HSE06 ΔSCF on r2SCAN+rVV10 geometries gives an O atom (in C3H9O3Si; bonded to 2 O) of the adsorbed product of the step O-SiMe3* + O3 → O-SiMe2(CH2-OOOH)* (earlier: SiMe3(NMe2) binds at O-H and loses NMe2 as HNMe2) on hydroxylated α-cristobalite SiO₂(101) (single silanols, 4.9 OH/nm²) (0.61 nm⁻² coverage) (remark: its lab check passed, but had no case like this; the product may have lower forms; less sure, as electrons probably drifted into a level that the hole pulls down) an O 1s BE (vs. E_vac of the adsorbate-free surface, one-point calibration to experiment) of 540.69 eV and an O 1s BE shift from the substrate signal of 2.74 eV.